| compound | system | functional | remark | result |
|---|---|---|---|---|
| bare Mo(110) | band of the antisymmetric Mo-O stretch of O bonded to C and three Mo (mixed with the skeletal bend at Mo bonded to 10 Mo and O; one mode per cell) at the reacting site before the step OMe* + H* → MeOH (earlier: MeOH dissociates at a bond to H), 1.1 nm² cell | PBEsol | - | d_avg of the bonds involved in the stretching mode 2.198 Å |
| α-cristobalite SiO2(101) with 4.9 single silanols per nm² | band of the O-H stretch of weakly hydrogen-bonded OH bonded to Hf and Si (mixed with the O-H stretch of hydrogen-bonded OH bonded to Si; one mode per cell) at the reacting site after the step O-HfCl3* + Me2NNH2 → O-HfCl2(NHNMe2)* + HCl (earlier: HfCl4 binds at O-H and loses Cl as HCl), 1.6 nm² cell | rev-vdW-DF2 | the product may have lower forms | d_avg of the bonds involved in the stretching mode 0.981 Å |
| β-Si3N4(0001) with 6.0 NH2 and 6.0 NH per nm² | band of the C-C stretch of CH3 bonded to C (mixed with the antisymmetric Si-N stretch of NH bonded to two Si; the higher in wavenumber of 2 such; one mode per cell) at the reacting site after the step Ru(dmbd)(CO)3 → Ru(dmbd)(CO)2* + CO (dmbd = 2,3-dimethylbutadiene), 1.5 nm² cell | PBEsol | the product may have lower forms | d_avg of the bonds involved in the stretching mode 1.496 Å |
| a-InGaZnO4 terminated by OH at an areal density of 6.9 nm⁻² | band of the O-H stretch of hydrogen-bonded OH bonded to Ga and In (one mode per cell) at the reacting site before the step O-H* + AlMe3 → O-AlMe2* + CH4, 1.2 nm² per periodic cell | r²SCAN+rVV10 | one small patch, and a learned potential made the glass | d_avg of the bonds involved in the stretching mode 0.983 Å; Cartesian spring constant between the bonded atoms along the internuclear axis 40.0 eV/Å²; H···O hydrogen-bond length 1.81 Å |
| a-HfO2 terminated by OH at an areal density of 6.7 nm⁻² | band of the O-H stretch of weakly hydrogen-bonded OH bonded to two Hf (one mode per cell) at the reacting site after the step O-H* + O-HfCl3* → (O)2HfCl2* + HCl (earlier: HfCl4 binds at O-H and loses Cl as HCl), 1.2 nm² per periodic cell | rev-vdW-DF2 | one small patch, and a learned potential made the glass; the product may have lower forms | d_avg of the bonds involved in the stretching mode 0.982 Å |
| otherwise H-covered Si(111) | band of the antisymmetric Si-H stretch of SiH3 bonded to Si (one mode per cell) at the reacting site after the step Si2H6(g) → Si2H5* + H* (at two neighbouring top atoms (bare Si and bare Si)), 1.2 nm² cell | rev-vdW-DF2 | the product may have lower forms | d_avg of the bonds involved in the stretching mode 1.495 Å |
| Ru(0001)-(2×2)-O (hcp hollow, 1/4 ML) | band of the C-H stretch of CH bonded to two C and Ru (10 modes per cell) at the reacting site after the step RuCp2 → Ru(C5H5)* + C5H5*, 1.0 nm² per periodic cell | r²SCAN+rVV10 | the product may have lower forms | d_avg of the bonds involved in the stretching mode 1.082 Å; Cartesian spring constant between the bonded atoms along the internuclear axis 33.4 eV/Å² |
| bare AlN(10-10) surface | band of the C-H stretch of CH3 bonded to N (the highest in wavenumber of 6 such; one mode per cell) at the reacting site after the step Hf(NMe2)4 → Hf(NMe2)3* + NMe2*, 0.9 nm² per periodic cell | PBEsol | the product may have lower forms | d_avg of the bonds involved in the stretching mode 1.094 Å |
| La2O3(0001) (hexagonal, hydroxylated, 10.0 OH/nm²) | band of the O-H stretch of OH bonded to two La (one mode per cell) at the reacting site after the step O-H* + HfCl4 → O-HfCl3* + HCl, 1.2 nm² per periodic cell | rev-vdW-DF2 | one of several forms of this termination; the product may have lower forms | d_avg of the bonds involved in the stretching mode 0.971 Å |
| Ir(111) (clean) | band of the symmetric C-H stretch of CH3 bonded to Ir (one mode per cell) at the reacting site after the step GaMe3 → GaMe2* + Me*, 1.0 nm² per periodic cell | rev-vdW-DF2 | the product may have lower forms | d_avg of the bonds involved in the stretching mode 1.102 Å |
| Co(0001) (clean) | band of the symmetric Co-O stretch of O bonded to two Co and Mo (one mode per cell) at the reacting site after the step MoO2Cl2 → MoO2Cl* + Cl*, 0.8 nm² per periodic cell | rev-vdW-DF2 | the product may have lower forms | d_avg of the bonds involved in the stretching mode 2.053 Å |